Calculated properties

aqueous cleavage of the Si-O bond of Si(OSiH3)2(SiH3)-OSiH3 (a cluster model of silicon's native oxide) by OH⁻, 1 M etchant, 3 more waters treated explicitly, associative channel; LC-ωPBE-D3(BJ)/SMD//B3LYP-D4 (remark: this method missed its lab check); overall free-energy barrier ΔG‡ (25 °C, largest climb from the reactants or any earlier minimum): 51.0 kJ/mol; decadic logarithm of the Eyring–Polanyi rate per bond in s⁻¹ at 25 °C with etchant at 1 mol dm⁻³: 3.9
neutral N atom interacting with a second neutral N atom in vacuum, minimum-energy electronic state among those found; scalar-relativistic r2SCAN; HOMO level at 0.25 Å separation: -3.55 eV; HOMO level at 0.3 Å separation: -3.46 eV; HOMO level at 0.35 Å separation: -3.41 eV; HOMO level at 0.4 Å separation: -2.45 eV; HOMO level at 0.45 Å separation: -3.85 eV; HOMO level at 0.5 Å separation: -7.27 eV
P42/nmc-phase Hf₀.₅Zr₀.₅O₂ whose cation sites are 6.25% La and whose O sites are 1.56% vacant, the vacancies compensating the dopant, lattice-matched to the polar phase's (111) plane under -2% biaxial strain, own minimum-energy orientation, cation disorder from a single Hf₁₅Zr₁₅La₂O₆₃ SQS; DFT (r2SCAN) (remark: not checked against measurements; the tetragonal cell is distorted, and is tetragonal only on average); shortest edge length of the pseudo-cubic unit cell: 5.121 Å; intermediate pseudocubic lattice constant: 5.129 Å; largest pseudocubic lattice parameter: 5.277 Å
Sc-substituted GaN in the layered hexagonal phase, kept flat, with Sc at 16.7% cation-site occupancy, epitaxially strained to the (0001) plane of the wurtzite phase at -2% biaxial strain, single Ga₄₀Sc₈N₄₈ SQS; r2SCAN+rVV10 (remark: the same calculation in HSE06 missed its lab check); calculated band gap Eg (counting any defect levels): 2.6 eV
N solute at the Σ9(114)[1-10] STGB in fcc Cu, area per solute atom of 1.08 nm²; DFT (r2SCAN) (remark: not checked against measurements; the fracture surfaces are metastable); EFS^seg (interstitial site in bulk Cu, solute unmoved by the cleavage, negative = binding): -0.82 eV
amorphous In-Ga-Zn oxide (In:Ga:Zn = 1:2:1), O atom (of a hydroxyl; neighbours Zn at 2.03 Å (which has 4 O), In at 2.14 Å (6 O), In at 2.44 Å (6 O); H at 0.973 Å; 0.97 Å from the defect) at interstitial H (charge +1; as a hydroxyl; nearest metals Zn at 2.4 Å, In at 2.6 Å, In at 2.6 Å, Ga at 2.9 Å and Ga at 3.0 Å); r2SCAN ΔSCF (remark: a learned potential made the glass; without the cell's charged background, about 0.2 eV higher per unit of positive charge); O 1s core-level binding energy shift relative to the O average in the defect-free film: 1.01 eV
the second intermediate in the aqueous cleavage of the Mo-O bond of MoO2(OH)-OMoO2OH (a cluster model of MoO3) by H2O2 (keeping its O-O bond), 3 further explicit waters, etchant at 1 mol/L, a path on which the metal first binds the new group; at this point: with the bond whole and a new group other than water on the metal; ωB97M-V/SMD//B3LYP-D4; WBI of the Mo–O bond to the leaving group: 0.72; charge of the central Mo in Knizia's intrinsic atomic orbital scheme: 1.91 e; intrinsic atomic orbital (IAO) charge of the departing oxygen: -0.84 e
clean TiN(100), reaction benzaldehyde → C7H5O* + H* (by C-H scission, on the surface's metal atoms), slab cell with a surface area of 1.16 nm²; RPBE//r2SCAN+rVV10 (remark: r2SCAN+rVV10 missed its lab check on barriers); activation energy Ea referenced to the adsorbed state: 1.62 eV; transition-state energy relative to the separated reactants: 1.51 eV